Relaxed structures from a DFT study of interstitial Au in HfZrO4 (P-1)

They can include metastable forms and reference structures, such as a clean host or a free molecule. Learned potentials proposed many of the starting structures, and made any amorphous part.

A periodic cell (AuHf12O48Zr12, charge -1), relaxed in r2SCAN with forces of up to 0.15 eV/Å left:
73
Lattice="-6.0065 5.1987 -5.2178 -6.0416 -5.2094 -5.2139 -3.3502 0.0228 10.493" pbc="T T T"
O -8.45 -0.899 -6.96
Zr -10.144 0.199 -6.589
Hf -7.35 2.865 -6.35
Hf -7.327 -2.486 -6.329
O -9.21 2.027 -6.304
O -10.928 -1.344 -5.271
O -6.22 -3.984 -5.115
O -11.541 1.29 -5.137
O -6.244 1.253 -5.117
O -8.22 3.726 -4.62
O -9.142 0.394 -4.472
O -8.018 -1.997 -4.399
Hf -9.952 2.399 -4.323
Hf -9.821 -2.871 -4.079
Zr -7.075 -0.345 -3.844
Zr -11.967 -0.228 -3.661
Au -7.844 2.008 -3
O -5.371 -1.363 -2.775
O -10.445 -1.411 -2.655
O -5.27 3.872 -2.68
O -5.828 -3.857 -2.496
O -10.888 1.312 -2.472
O -5.618 1.386 -2.408
O -7.736 -0.915 -1.917
O -2.432 -0.805 -1.883
O -12.724 -0.871 -1.72
O -7.58 4.363 -1.688
Zr -14.452 0.2 -1.458
Zr -4.196 0.188 -1.532
Zr -9.369 0.229 -1.425
Hf -6.512 -2.388 -1.157
Hf -6.423 2.79 -0.926
O -8.228 -3.439 -0.797
O -3.036 1.709 -0.817
O -8.037 1.509 -0.445
O -4.989 -1.268 -0.165
O -10.024 -1.275 -0.057
O -10.491 1.279 0.167
O -5.318 1.251 0.198
O -7.26 -1.684 0.779
O -12.31 -1.776 0.898
O -7.2 3.48 0.911
Hf -8.909 -2.823 1.124
Hf -8.912 2.352 1.196
Zr -11.151 -0.232 1.58
Zr -6.052 -0.22 1.558
Zr -0.834 -0.212 1.557
O -7.711 -4.304 1.853
O -12.884 0.812 1.851
O -2.607 0.853 1.857
O -7.715 0.914 1.988
O -9.544 -1.369 2.531
O -4.498 -1.371 2.468
O -9.516 3.855 2.561
O -10.032 -3.872 2.757
O -4.927 1.333 2.781
O -10.071 1.356 2.784
O -6.75 -0.9 3.497
Zr -3.329 0.205 3.73
Zr -8.472 0.224 3.804
Hf -5.563 -2.399 4.161
Hf -5.542 2.799 4.187
O -7.265 -3.477 4.471
O -7.263 1.747 4.493
O -9.14 -1.317 5.13
O -3.972 -1.317 5.121
O -9.094 3.903 5.191
O -4.443 1.276 5.367
O -6.292 -1.774 6.076
Hf -8.021 -2.838 6.393
Hf -8.003 2.398 6.397
Zr -5.112 -0.218 6.735
O -6.821 0.854 7.007

A periodic cell (AuHf12O48Zr12, charge -3), relaxed in r2SCAN with forces of up to 0.19 eV/Å left:
73
Lattice="-6.0065 5.1987 -5.2178 -6.0416 -5.2094 -5.2139 -3.3502 0.0228 10.493" pbc="T T T"
O -8.466 -0.817 -6.928
Zr -10.196 0.246 -6.835
Hf -7.344 -2.398 -6.317
Hf -7.512 2.76 -6.348
O -9.017 1.572 -5.741
O -10.938 -1.268 -5.305
O -6.4 -3.879 -5.166
O -6.259 1.233 -5.058
O -11.437 1.328 -5.097
O -8.139 -1.733 -4.392
O -8.198 3.501 -4.416
Hf -9.853 -2.778 -4.123
Hf -9.84 2.357 -4.07
Zr -6.931 -0.254 -3.67
Zr -12.053 -0.223 -3.73
O -8.626 0.911 -3.293
O -5.365 -1.399 -2.709
O -10.451 -1.303 -2.688
O -5.444 3.687 -2.652
O -5.886 -3.871 -2.504
O -10.992 1.346 -2.462
O -5.853 1.275 -2.448
O -12.871 -1.024 -1.988
O -2.539 -0.857 -1.815
O -7.668 4.333 -1.808
O -7.659 -0.885 -1.745
Zr -14.516 0.223 -1.571
Zr -9.39 0.234 -1.454
Zr -4.252 0.21 -1.494
Hf -6.462 -2.406 -1.078
Hf -6.481 2.819 -1.069
O -8.209 -3.425 -0.807
O -8.173 1.724 -0.764
O -3.091 1.787 -0.846
O -10 -1.253 -0.058
O -4.906 -1.27 -0.103
O -5.378 1.302 0.135
O -10.501 1.411 0.137
Au -13.401 -0.224 0.748
O -7.248 3.513 0.744
O -7.222 -1.718 0.846
Hf -8.971 -2.773 1.114
O -12.113 -2.097 1.066
Hf -8.933 2.423 1.109
Zr -6.045 -0.18 1.523
Zr -0.888 -0.214 1.474
O -7.787 -4.309 1.739
Zr -11.11 -0.076 1.692
O -7.74 0.92 1.814
O -2.653 0.897 1.765
O -12.467 1.711 2.37
O -9.636 3.881 2.449
O -4.468 -1.331 2.511
O -9.501 -1.331 2.585
O -10.131 -3.804 2.702
O -4.936 1.436 2.744
O -9.932 1.391 2.833
O -6.681 -0.719 3.445
Zr -3.348 0.264 3.694
Zr -8.453 0.235 3.792
Hf -5.598 -2.325 4.121
O -7.414 -3.198 4.217
Hf -5.582 2.877 4.233
O -7.298 1.794 4.493
O -3.995 -1.226 5.094
O -9.326 3.858 5.073
O -9.151 -1.249 5.186
O -4.454 1.275 5.311
O -6.374 -1.591 5.917
Hf -7.986 -2.827 6.313
Hf -8.061 2.323 6.4
Zr -5.15 -0.186 6.717
O -6.964 0.781 7.053

A periodic cell (AuHf12O48Zr12, charge -3), relaxed in r2SCAN with forces of up to 0.19 eV/Å left:
73
Lattice="-6.0065 5.1987 -5.2178 -6.0416 -5.2094 -5.2139 -3.3502 0.0228 10.493" pbc="T T T"
O -8.255 -0.592 -6.966
Zr -10.251 0.197 -6.793
O -9.126 1.815 -6.125
O -10.951 -1.211 -5.302
O -6.287 1.294 -5.228
O -6.208 -3.875 -5.116
O -11.383 1.277 -5.104
O -8.013 -1.788 -4.539
O -8.05 3.337 -4.441
Hf -9.706 -2.898 -4.209
Hf -9.819 2.389 -4.183
Hf -4.8 2.452 -4.153
Zr -6.891 -0.207 -3.766
Zr -12.005 -0.227 -3.711
O -8.729 0.785 -3.522
O -8.381 -3.752 -2.893
O -5.597 4.001 -2.908
O -10.456 -1.387 -2.71
O -5.337 -1.358 -2.735
O -6.073 1.345 -2.625
O -5.756 -3.808 -2.496
O -10.944 1.375 -2.489
O -2.496 -0.884 -1.895
O -7.775 4.329 -1.886
O -12.726 -0.858 -1.766
O -7.663 -0.916 -1.832
Au -3.378 2.59 -1.814
Zr -9.346 0.224 -1.553
Zr -14.46 0.201 -1.478
Zr -4.251 0.211 -1.534
Hf -6.413 2.857 -1.206
Hf -6.493 -2.419 -1.111
O -8.185 1.77 -0.867
O -8.085 -3.59 -0.534
O -9.997 -1.261 -0.093
O -4.972 -1.329 -0.139
O -10.476 1.293 0.092
O -5.471 1.342 0.066
O -3.051 0.496 0.289
O -7.234 3.557 0.728
O -12.338 -1.717 0.844
O -7.239 -1.666 0.818
Hf -8.901 2.447 1.035
Hf -8.877 -2.818 1.153
Zr -1.238 -0.06 1.412
Zr -11.112 -0.176 1.524
Zr -5.976 -0.179 1.467
O -12.866 0.837 1.763
O -7.708 0.955 1.781
O -7.681 -4.278 1.895
O -9.442 -1.298 2.523
O -4.424 -1.337 2.458
O -9.521 3.903 2.452
O -4.908 1.333 2.722
O -10.008 1.432 2.669
O -9.978 -3.819 2.764
O -6.699 -0.81 3.445
Zr -8.411 0.338 3.706
Zr -3.347 0.308 3.775
Hf -5.569 -2.356 4.124
Hf -10.702 2.836 4.107
Hf -10.335 -2.307 4.159
Hf -5.526 2.847 4.15
O -7.294 -3.411 4.431
O -7.284 1.857 4.388
O -9.159 3.957 5.033
O -4.037 -1.232 5.1
O -8.947 -1.162 5.189
O -4.475 1.35 5.377
O -6.252 -1.811 6.068
Hf -7.999 -2.798 6.393
Zr -5.209 -0.172 6.753
O -7.044 0.718 6.808

A periodic cell (AuHf24O96Zr24, charge -3), relaxed in r2SCAN with forces of up to 0.21 eV/Å left:
145
Lattice="4.2063 -10.4216 -5.2528 -4.2767 -10.3946 5.2606 -6.9153 -0.0147 -10.4522" pbc="T T T"
Zr -3.604 -10.644 -14.184
O -2.482 -9.014 -13.007
O -4.288 -6.063 -12.255
Au -5.216 -13.068 -12.219
O -4.086 -11.015 -12.174
Zr -0.893 -10.136 -12.013
Hf -2.763 -12.768 -11.572
Hf -3.14 -7.588 -11.563
O -4.894 -8.594 -11.302
O -6.717 -6.478 -10.572
O -6.691 -1.309 -10.561
O -6.8 -16.979 -10.537
O -6.744 -11.627 -10.502
O -1.402 -11.601 -10.526
O -2.055 -9.101 -10.37
O -4.83 -15.135 -10.139
O -3.808 -12.192 -9.754
O -3.884 -6.961 -9.645
Hf -5.651 -18.423 -9.375
Hf -5.501 -13.328 -9.403
Hf -5.618 -8.022 -9.378
Hf -0.476 -8.028 -9.387
Hf -5.567 -2.848 -9.397
Zr -3.068 -15.685 -9.038
Zr -2.714 -10.647 -8.978
Zr -7.84 -15.836 -8.942
Zr -7.836 -10.656 -8.931
Zr -2.681 -5.455 -8.934
Zr -7.892 -5.445 -8.929
O -4.46 -9.564 -8.695
O 0.682 -9.549 -8.688
O -4.394 -4.358 -8.687
O -4.159 -14.164 -8.103
O -1.141 -11.777 -7.98
O -6.212 -6.587 -7.968
O -1.109 -6.598 -7.954
O -6.128 -1.356 -7.978
O -6.25 -16.944 -7.946
O -6.262 -11.801 -7.928
O -6.738 -14.301 -7.718
O -1.567 -14.262 -7.745
O -6.751 -9.076 -7.721
O -1.636 -9.079 -7.738
O -6.636 -3.856 -7.724
O -3.539 -16.489 -7.113
O -3.468 -11.324 -7.057
O -8.541 -6.157 -7.073
O -8.572 -11.299 -6.997
O 1.689 -11.287 -7.028
O -3.396 -6.092 -7.021
Zr -0.07 -10.232 -6.762
Zr -5.192 -15.325 -6.661
Zr -5.17 -10.213 -6.75
Zr -5.125 -5.025 -6.748
Hf -2.302 -17.944 -6.371
Hf -2.34 -12.87 -6.348
Hf -7.379 -12.792 -6.315
Hf -7.374 -7.616 -6.317
Hf -2.255 -7.624 -6.311
O -4.009 -19.042 -6.045
O -9.111 -13.873 -6.025
O -9.123 -8.68 -6.032
O -3.984 -8.672 -6.05
O 1.132 -8.708 -6.043
O -3.947 -3.46 -6.031
O -3.922 -14.018 -5.743
O -0.726 -16.919 -5.361
O -0.778 -11.728 -5.402
O -5.835 -6.473 -5.374
O -5.852 -16.877 -5.297
O -5.821 -11.701 -5.322
O -0.695 -6.512 -5.329
O -1.235 -14.368 -5.162
O -6.332 -14.315 -5.066
O -6.288 -9.153 -5.112
O -1.188 -9.143 -5.134
O -6.212 -3.881 -5.099
O -1.139 -3.938 -5.098
O -3.078 -17.317 -4.467
O -8.135 -12.153 -4.408
O 2.098 -12.181 -4.408
O -3.082 -12.123 -4.423
O -8.069 -7.075 -4.378
O 2.102 -6.969 -4.415
O -3.024 -6.945 -4.423
O -2.942 -1.768 -4.378
Hf 0.305 -13.264 -4.14
Hf -4.792 -7.958 -4.122
Hf 0.393 -8.043 -4.147
Hf -4.655 -2.833 -4.075
Hf -4.745 -13.246 -4.043
Zr -1.831 -15.832 -3.691
Zr -6.95 -10.628 -3.691
Zr -1.913 -10.618 -3.742
Zr -1.794 -5.448 -3.7
O 1.387 -14.976 -3.646
O 1.551 -9.582 -3.477
O -8.692 -9.558 -3.432
O -3.618 -9.484 -3.415
O -3.493 -4.344 -3.426
O -3.607 -14.762 -3.327
O -0.423 -11.684 -2.811
O -0.287 -17.031 -2.717
O -5.391 -11.746 -2.681
O -0.206 -6.559 -2.731
O -5.392 -6.531 -2.722
O -0.964 -14.297 -2.561
O -0.78 -19.493 -2.488
O -5.91 -9.024 -2.485
O -0.741 -9.031 -2.513
O -0.71 -3.858 -2.483
O -5.903 -14.255 -2.435
O -2.592 -16.537 -1.769
O -7.665 -11.256 -1.751
O -2.608 -11.274 -1.774
O -2.52 -6.089 -1.785
Zr 0.841 -15.453 -1.502
Zr -4.279 -15.386 -1.462
Zr -4.291 -10.167 -1.498
Zr 0.879 -10.181 -1.535
Zr -4.28 -4.997 -1.514
Zr 0.874 -4.986 -1.528
Hf -1.423 -18.027 -1.07
Hf -1.325 -12.807 -1.107
Hf -1.355 -7.607 -1.084
Hf -1.371 -2.404 -1.069
Hf -6.514 -12.78 -1.035
O -3.1 -13.868 -0.769
O -3.092 -8.659 -0.803
O -3.101 -3.437 -0.83
O -4.942 -11.671 -0.072
O -0.312 -19.566 0.117
O -0.365 -14.31 0.125
O -5.426 -9.114 0.135
O -0.262 -9.111 0.112
O -0.253 -3.916 0.12
O -2.136 -12.14 0.823
O -2.085 -7.025 0.817
Hf -3.83 -13.213 1.111
Hf -3.839 -8.026 1.099
Zr -6.054 -10.61 1.559
O -2.685 -14.737 1.817
O -2.694 -9.558 1.801
O -4.491 -11.766 2.542
Zr -3.39 -10.19 3.733

A periodic cell (AuHf12O48Zr12, charge -3), relaxed in r2SCAN with forces of up to 0.16 eV/Å left:
73
Lattice="-6.0065 5.1987 -5.2178 -6.0416 -5.2094 -5.2139 -3.3502 0.0228 10.493" pbc="T T T"
O -8.521 -0.816 -7.05
Zr -10.253 0.318 -6.821
Hf -7.403 -2.37 -6.367
Hf -7.28 2.827 -6.172
O -8.903 1.604 -5.787
O -10.938 -1.214 -5.284
O -6.341 -3.902 -5.152
O -11.387 1.326 -5.113
O -6.163 1.307 -5.001
O -8.135 -1.712 -4.401
O -8.052 3.426 -4.289
Hf -9.832 -2.776 -4.108
Hf -9.808 2.379 -4.08
Zr -12.036 -0.189 -3.663
Zr -6.949 -0.169 -3.694
O -8.628 0.928 -3.299
O -10.454 -1.335 -2.693
O -5.42 -1.236 -2.739
O -5.999 -3.807 -2.557
O -5.325 3.828 -2.648
O -10.961 1.388 -2.478
O -5.816 1.38 -2.424
O -7.672 -0.889 -1.787
O -12.717 -0.829 -1.699
O -7.61 4.363 -1.743
Zr -9.354 0.235 -1.468
Zr -4.179 0.245 -1.465
O -2.277 -0.597 -1.447
Zr -14.505 0.245 -1.438
Hf -6.453 -2.367 -1.106
Hf -6.443 2.852 -1.026
O -8.172 -3.474 -0.797
O -3.121 1.892 -0.821
O -8.133 1.747 -0.727
O -10.01 -1.32 -0.098
O -4.846 -1.289 -0.113
O -10.405 1.182 0.076
O -5.334 1.301 0.136
O -7.24 -1.695 0.717
O -12.267 -1.84 0.888
O -7.202 3.498 0.88
Hf -8.939 -2.828 1.099
Hf -8.949 2.397 1.186
Zr -11.142 -0.266 1.531
Zr -6.013 -0.229 1.474
Zr -0.864 -0.196 1.534
O -13.174 0.54 1.597
O -7.661 0.916 1.843
O -2.663 0.874 1.77
O -7.729 -4.269 1.859
Au -11.907 2.358 2.053
O -9.566 -1.371 2.503
O -4.412 -1.315 2.532
O -9.376 3.912 2.628
O -10.057 -3.813 2.752
O -4.939 1.373 2.759
O -9.815 1.315 2.916
O -6.808 -1.052 3.166
Zr -3.348 0.229 3.729
Zr -8.312 0.177 3.814
Hf -5.608 -2.305 4.228
Hf -5.543 2.817 4.176
O -7.3 -3.395 4.489
O -7.228 1.737 4.508
O -9.268 -1.248 5.109
O -3.973 -1.284 5.151
O -9.041 3.963 5.247
O -4.44 1.257 5.357
O -6.697 -1.06 5.562
Hf -8.202 -2.689 6.292
Hf -7.995 2.407 6.452
Zr -5.155 -0.286 6.862
O -6.817 0.94 7.199

A periodic cell (AuHf24O96Zr24, charge -2, atomic moments summing to 0.8 μB), relaxed in r2SCAN with forces of up to 0.19 eV/Å left:
145
Lattice="4.2063 -10.4216 -5.2528 -4.2767 -10.3946 5.2606 -6.9153 -0.0147 -10.4522" pbc="T T T"
Zr -3.637 -10.715 -14.234
O -2.536 -9.082 -12.975
O -4.372 -11.34 -12.307
O -4.279 -6.087 -12.235
Zr -0.937 -10.193 -12.008
Hf -3.163 -12.821 -11.536
Hf -3.141 -7.625 -11.549
O -4.874 -8.69 -11.271
O -4.902 -13.875 -11.184
O -6.736 -11.689 -10.552
O -1.626 -11.655 -10.574
O -6.715 -6.505 -10.567
O -6.755 -1.342 -10.605
O -6.764 -16.93 -10.538
O -2.214 -14.292 -10.383
O -2.067 -9.123 -10.355
O -3.987 -17.365 -9.645
O -3.956 -12.108 -9.645
O -3.912 -6.967 -9.649
Hf -5.675 -18.459 -9.362
Hf -5.651 -8.005 -9.366
Hf -0.49 -8.023 -9.391
Hf -5.628 -2.816 -9.385
Hf -5.635 -13.233 -9.337
Zr -2.714 -15.831 -8.955
Zr -7.877 -15.858 -8.906
Zr -7.868 -10.623 -8.916
Zr -2.749 -10.62 -8.944
Zr -7.889 -5.391 -8.939
Zr -2.725 -5.437 -8.938
O -4.478 -9.521 -8.652
O 0.668 -9.535 -8.691
O -4.452 -4.348 -8.699
O -4.478 -14.747 -8.641
O -1.197 -11.719 -7.959
O -1.111 -6.566 -7.968
O -6.309 -6.544 -7.979
O -6.244 -1.341 -7.976
O -6.287 -16.99 -7.933
O -6.287 -11.758 -7.933
O -6.774 -14.258 -7.701
O -1.688 -14.276 -7.736
O -6.784 -9.055 -7.719
O -1.635 -9.048 -7.74
O -6.781 -3.815 -7.745
O -3.468 -16.492 -7.018
O -8.601 -11.297 -7.009
O -3.47 -11.289 -7.009
O 1.741 -11.183 -7.026
O -8.596 -6.113 -6.997
O -3.424 -6.097 -7.018
Zr -0.04 -10.209 -6.771
Zr -5.209 -4.956 -6.76
Zr -5.185 -15.404 -6.736
Zr -5.188 -10.191 -6.742
Hf -2.278 -17.995 -6.324
Hf -7.4 -12.792 -6.294
Hf -2.264 -12.817 -6.334
Hf -7.449 -7.609 -6.305
Hf -2.254 -7.624 -6.321
O -4.07 -3.234 -6.219
O -3.998 -8.662 -6.054
O 1.151 -8.661 -6.07
O -4.029 -19.059 -6.037
O -9.094 -13.87 -6.01
O -3.999 -13.877 -6.031
O -9.153 -8.717 -6.005
O -0.679 -11.735 -5.359
O -5.928 -6.566 -5.363
O -0.625 -6.503 -5.363
O -5.865 -16.89 -5.314
O -0.719 -16.885 -5.337
O -5.83 -11.701 -5.331
O -6.317 -14.337 -5.092
O -1.164 -14.311 -5.124
O -6.298 -9.163 -5.102
O -1.135 -9.197 -5.144
O -1.129 -3.91 -5.13
O 2.016 -12.152 -4.519
O -2.991 -1.634 -4.527
O -3.047 -17.346 -4.418
O -3.01 -12.184 -4.415
O -8.166 -12.136 -4.406
O 2.133 -6.978 -4.43
Au -3.94 -5.204 -4.366
O -2.815 -7.231 -4.341
Hf 0.43 -8.083 -4.165
Hf 0.373 -13.302 -4.068
Hf -4.746 -13.234 -4.14
Hf -4.719 -8.085 -4.124
Hf -4.656 -2.717 -4.105
Zr -1.831 -15.848 -3.727
Zr -1.817 -10.668 -3.719
Zr -6.969 -10.626 -3.7
Zr -1.492 -5.454 -3.675
O -3.597 -9.642 -3.462
O 1.568 -9.571 -3.455
O -3.571 -14.742 -3.435
O -8.703 -9.531 -3.414
O 1.624 -14.628 -3.177
O -0.253 -16.962 -2.729
O -5.388 -11.787 -2.729
O -0.253 -11.788 -2.704
O -5.405 -6.652 -2.686
O -0.086 -6.661 -2.681
O -0.768 -19.444 -2.51
O -5.882 -14.266 -2.486
O -0.772 -14.281 -2.47
O -5.854 -9.082 -2.484
O -0.745 -9.097 -2.51
O -0.632 -3.897 -2.487
O -3.338 -3.14 -2.455
O -2.561 -16.489 -1.797
O -2.546 -11.292 -1.783
O -7.652 -11.187 -1.789
O -2.434 -6.067 -1.838
Zr -4.135 -4.879 -1.565
Zr -4.288 -15.383 -1.524
Zr -4.279 -10.198 -1.507
Zr 0.854 -10.197 -1.522
Zr 0.921 -4.979 -1.467
Zr 0.837 -15.386 -1.444
Hf -1.639 -2.527 -1.175
Hf -1.4 -18.002 -1.086
Hf -6.545 -12.764 -1.108
Hf -1.377 -12.793 -1.068
Hf -1.356 -7.603 -1.096
O -3.09 -13.871 -0.804
O -3.092 -8.657 -0.823
O -2.82 -3.945 -0.294
O -4.919 -11.668 -0.119
O -0.344 -19.569 0.113
O -5.407 -9.109 0.127
O -0.286 -9.126 0.116
O -0.204 -3.946 0.116
O -0.307 -14.333 0.151
O -2.125 -12.148 0.822
O -2.134 -6.921 0.802
Hf -3.84 -13.202 1.097
Hf -3.843 -7.989 1.093
Zr -6.057 -10.592 1.526
O -2.68 -14.748 1.808
O -2.692 -9.537 1.793
O -4.52 -11.769 2.462
Zr -3.452 -10.232 3.733

A periodic cell (AuHf12O48Zr12, charge +3), relaxed in HSE06 with forces of up to 0.18 eV/Å left:
73
Lattice="-6.0065 5.1987 -5.2178 -6.0416 -5.2094 -5.2139 -3.3502 0.0228 10.493" pbc="T T T"
O -8.599 -0.852 -7.052
Zr -10.37 0.094 -6.707
Hf -7.475 -2.385 -6.368
O -8.966 1.706 -6.073
O -10.952 -1.297 -5.29
O -6.415 -3.985 -5.185
O -11.332 1.261 -5.12
O -6.172 1.266 -5.031
O -8.118 -1.765 -4.415
O -8.034 3.424 -4.394
Hf -5.037 -2.8 -4.312
Hf -9.85 -2.827 -4.084
Hf -9.837 2.427 -4.097
Zr -12.053 -0.215 -3.666
Zr -6.992 -0.209 -3.679
O -8.682 0.882 -3.433
O -5.428 -1.344 -2.76
O -10.481 -1.339 -2.694
O -5.323 3.853 -2.665
Au -3.027 -2.603 -2.602
O -5.864 -3.871 -2.533
O -10.968 1.367 -2.461
O -5.815 1.35 -2.456
O -12.766 -0.838 -1.752
O -7.676 -0.846 -1.778
O -7.645 4.333 -1.759
O -2.493 -0.92 -1.744
Zr -14.47 0.238 -1.508
Zr -9.388 0.225 -1.49
Zr -4.323 0.252 -1.48
Hf -6.499 -2.382 -1.085
Hf -6.507 2.794 -1.036
O -8.2 -3.459 -0.789
O -8.233 1.749 -0.76
O -3.113 1.725 -0.814
O -4.873 -1.283 -0.124
O -10.016 -1.244 -0.08
O -5.394 1.259 0.15
O -10.537 1.297 0.195
O -7.178 -1.733 0.828
O -12.297 -1.709 0.884
O -7.21 3.475 0.858
Hf -8.903 -2.779 1.106
Hf -8.911 2.397 1.156
Zr -11.087 -0.237 1.551
Zr -6.021 -0.211 1.56
Zr -0.94 -0.224 1.578
O -7.763 -4.316 1.83
O -2.646 0.849 1.821
O -12.917 0.935 1.816
O -7.733 0.862 1.849
O -4.442 -1.352 2.532
O -9.594 -1.335 2.525
O -9.547 3.886 2.602
O -10.087 -3.838 2.736
O -9.981 1.359 2.831
O -4.928 1.354 2.765
O -6.729 -0.87 3.502
Zr -8.417 0.223 3.75
Zr -3.357 0.23 3.736
Hf -5.573 -2.413 4.168
Hf -5.559 2.842 4.155
Hf -10.373 2.814 4.383
O -7.374 -3.412 4.467
O -7.29 1.777 4.487
O -9.238 -1.252 5.102
O -4.079 -1.246 5.19
O -8.995 3.999 5.254
O -4.457 1.311 5.361
O -6.445 -1.691 6.144
Hf -7.935 2.399 6.439
Zr -5.04 -0.08 6.778
O -6.81 0.868 7.124

A periodic cell (AuHf12O48Zr12, charge +2, net moment 1 μB), relaxed in HSE06:
73
Lattice="-6.0065 5.1987 -5.2178 -6.0416 -5.2094 -5.2139 -3.3502 0.0228 10.493" pbc="T T T"
O -8.592 -0.857 -7.056
Zr -10.345 0.126 -6.714
Hf -7.459 -2.382 -6.367
Hf -7.076 2.793 -6.102
O -8.951 1.637 -5.953
O -10.947 -1.283 -5.294
O -6.4 -3.976 -5.179
O -11.356 1.265 -5.114
O -6.177 1.266 -5.028
O -8.119 -1.749 -4.412
O -8.036 3.428 -4.359
Hf -9.846 -2.818 -4.086
Hf -9.829 2.399 -4.094
Zr -12.056 -0.215 -3.666
Zr -6.98 -0.209 -3.671
O -8.664 0.887 -3.379
O -5.421 -1.343 -2.762
O -10.483 -1.339 -2.694
O -5.326 3.846 -2.663
Au -3.026 -2.603 -2.603
O -5.866 -3.863 -2.523
O -10.968 1.361 -2.462
O -5.809 1.346 -2.449
O -7.675 -0.854 -1.771
O -7.638 4.341 -1.751
O -12.773 -0.844 -1.749
O -2.433 -0.818 -1.685
Zr -14.487 0.231 -1.507
Zr -9.388 0.23 -1.478
Zr -4.283 0.246 -1.474
Hf -6.495 -2.382 -1.085
Hf -6.492 2.798 -1.038
O -8.208 -3.454 -0.791
O -8.222 1.748 -0.753
O -3.117 1.762 -0.811
O -4.871 -1.286 -0.122
O -10.029 -1.248 -0.08
O -10.539 1.301 0.193
O -5.381 1.262 0.151
O -7.188 -1.733 0.823
O -12.293 -1.747 0.882
O -7.202 3.469 0.861
Hf -8.918 -2.783 1.109
Hf -8.915 2.397 1.155
Zr -11.127 -0.232 1.544
Zr -6.022 -0.215 1.549
Zr -0.923 -0.216 1.578
O -7.771 -4.326 1.822
O -12.976 0.833 1.755
O -7.734 0.869 1.841
O -2.637 0.858 1.819
O -9.601 -1.331 2.519
O -4.442 -1.346 2.532
O -9.544 3.878 2.593
O -10.083 -3.832 2.733
O -9.989 1.357 2.833
O -4.927 1.353 2.764
O -6.747 -0.873 3.449
Zr -8.43 0.224 3.741
Zr -3.354 0.229 3.737
Hf -5.581 -2.384 4.164
Hf -5.564 2.832 4.156
O -7.373 -3.414 4.43
O -7.291 1.762 4.483
O -9.233 -1.252 5.098
O -4.054 -1.251 5.184
O -9.01 3.99 5.25
O -4.462 1.297 5.364
O -6.459 -1.622 6.023
Hf -8.334 -2.778 6.173
Hf -7.951 2.396 6.438
Zr -5.065 -0.112 6.785
O -6.818 0.872 7.127

A periodic cell (AuHf12O48Zr12, charge +1), relaxed in HSE06 with forces of up to 0.18 eV/Å left:
73
Lattice="-6.0065 5.1987 -5.2178 -6.0416 -5.2094 -5.2139 -3.3502 0.0228 10.493" pbc="T T T"
O -8.545 -0.85 -7.041
Zr -10.281 0.193 -6.714
Hf -7.415 -2.387 -6.327
Hf -7.254 2.873 -6.126
O -9.033 1.73 -5.999
O -10.916 -1.257 -5.296
O -6.354 -3.946 -5.128
O -11.378 1.272 -5.086
O -6.232 1.272 -5.051
O -8.103 -1.74 -4.389
O -8.066 3.455 -4.318
Hf -4.909 -2.795 -4.212
Hf -9.827 -2.811 -4.086
Hf -9.831 2.385 -4.105
Zr -12.034 -0.209 -3.654
Zr -6.945 -0.206 -3.664
O -8.653 0.874 -3.381
O -10.472 -1.342 -2.69
O -5.364 -1.346 -2.722
O -5.332 3.823 -2.655
O -5.855 -3.846 -2.482
O -5.811 1.328 -2.458
O -10.955 1.369 -2.465
O -7.658 -0.861 -1.763
O -12.748 -0.852 -1.715
O -2.425 -0.765 -1.664
O -7.627 4.344 -1.737
Zr -14.467 0.23 -1.456
Zr -9.376 0.219 -1.48
Zr -4.226 0.225 -1.477
Hf -6.471 -2.375 -1.065
Hf -6.441 2.806 -1.048
O -8.186 -3.47 -0.767
O -8.182 1.751 -0.763
O -3.096 1.788 -0.787
O -10.032 -1.312 -0.092
O -4.885 -1.269 -0.092
O -10.471 1.205 0.139
O -5.364 1.276 0.153
O -7.204 -1.715 0.823
O -12.298 -1.84 0.872
O -7.179 3.479 0.856
Hf -8.908 -2.81 1.124
Hf -8.887 2.417 1.127
Zr -11.168 -0.343 1.506
Zr -6.024 -0.204 1.541
Zr -0.883 -0.205 1.596
O -13.1 0.633 1.712
O -2.615 0.87 1.836
O -7.731 -4.307 1.867
O -7.745 0.89 1.852
Au -11.765 2.353 2.02
O -9.595 -1.332 2.514
O -4.455 -1.336 2.53
O -9.463 3.927 2.599
O -10.054 -3.821 2.769
O -4.921 1.34 2.764
O -10.032 1.393 2.825
O -6.784 -0.884 3.409
Zr -8.462 0.232 3.744
Zr -3.337 0.225 3.742
Hf -5.585 -2.351 4.131
Hf -5.562 2.79 4.149
O -7.318 -3.415 4.487
O -7.292 1.72 4.486
O -9.206 -1.25 5.129
O -4.048 -1.283 5.169
O -9.062 3.986 5.256
O -4.442 1.263 5.377
O -6.529 -1.454 5.951
Hf -8.022 2.374 6.42
Zr -5.074 -0.122 6.844
O -6.813 0.916 7.152
